Calculated properties

gaseous ZnEt(vinyl)⁺, doublet, cation of: ethyl(vinyl)zinc by ωB97X-D3(BJ) => zero-point energy 2.821 eV
a stack of GeO2 on Ge(001), interface 1 by HISS (remark: one small model of the interface; the same calculation in HSE06 missed its lab check) => VBO (VBM of Ge minus VBM of amorphous GeO<sub>2</sub>) 4.05 eV, CBO, CBM of a-GeO<sub>2</sub> minus CBM of Ge 1.30 eV
CH3NC(CH3)NCH adsorbed on Al/Rh-terminated RhAl(110) by rev-vdW-DF2 => shortest C-Rh distance (adsorbate C, surface Rh) 2.04 Å, shortest N-Al distance (adsorbate N, surface Al) 2.03 Å, shortest N-Rh distance (adsorbate N, surface Rh) 2.20 Å, d<sub>max</sub>(C-N) within the adsorbate 1.46 Å, length of the C–C bond in the adsorbed state 1.49 Å
the reaction Ru(CH2C(CH)CH2)(CO)3* → Ru(CO)3* + CH2C(CH)CH2* on Ru(0001) by rev-vdW-DF2 (remark: this method missed its lab check; a ligand is bound by another atom than usual; only an estimate, as no saddle converged) => reaction barrier measured from the adsorbed reactant 0.51 eV